DFT results

We ran r²SCAN on bromine on the selenium site in ordered Mg0.5Cd0.5Se in P-4m2 (1 out of 16) and found that its theoretical max. energy gap near EF is 1.971 eV and its theoretical electronic gap between occupied and empty levels is 0.000 eV.
We ran GGA-PBEsol on a neutral niobium-on-zinc antisite in Nb4ZnC2P in P-6m2 (32-atom supercell, referenced to the pure elements) and found that its defect formation enthalpy ΔHf is 1.10 eV.
We ran GGA-PBEsol on Fe3Nb3SO11 in P1 (middle pair) (remark: not the ground state) and found that its net μ_spin per cell is 28 μB and its highest spin moment of any atom is 3.810 μB.
We ran MACE-MPA-0 (machine-learned potential) on ScHfTaO6 in P42nm and found that its arithmetic mean of the Voigt and Reuss shear moduli is 97.13 GPa, its Hill-averaged Young's modulus is 251.0 GPa, its elastic stiffness coefficient c11 is 257.1 GPa, its elastic stiffness coefficient c12 is 175.1 GPa, its elastic stiffness coefficient c13 is 134.7 GPa and its elastic stiffness coefficient c33 is 431.3 GPa.
When a (110) slab of SrCaSi in F-43m (thickness t = 10.4 Å) is calculated with r²SCAN, the E_surf is 0.68 J m⁻².
We ran r2SCAN+D3(BJ)-ATM on Ta3WTi2C6 in P-1 and found that its density of states within about 0.4 eV of the Fermi energy is 0.324 states/eV per atom.
We ran GGA-PBEsol on SrMgZnSb2O8 in P3 and found that its formation enthalpy is -1.81 eV per atom.
We ran r2SCAN+D3(BJ)-ATM on antimony on the germanium site in Sr2ZrGeO6 in Fm-3m (1 out of 4) and found that its substitution energy E_sub is 3.99 eV.
We ran r²SCAN on Ni2Cu3 in C2/m and found that its cell parameter a is 4.316 Å, its b is 12.53 Å, its unit cell dimension c is 2.493 Å, its ρ is 9.298 g/cm³, its average distance from each atom to its closest neighbor is 2.462 Å and its mean nearest-neighbour (NN) distance of nickel for a coordination number of 12 is 2.486 Å.
When Sr4Pd6Zn2Al7Ga in I-42m is calculated with PET-OMat-S (machine-learned potential), the aggregate shear-wave velocity VS is 1.674 km s⁻¹ and the Debye temperature from elastic constants is 205.5 K.
When a free-standing 2D crystal of GaSe (gallium(II) selenide) is calculated with SCAN, the EA is 3.79 eV.
We ran r²SCAN on the neutral yttrium vacancy (site 2 of 3) in ordered Y3Sc0.5Al0.5N4 in R-3m (supercell size: 48 atoms) and found that its average outward breathing displacement of the defect's nearest neighbours is 0.179 Å and its largest displacement of a host atom is 0.183 Å.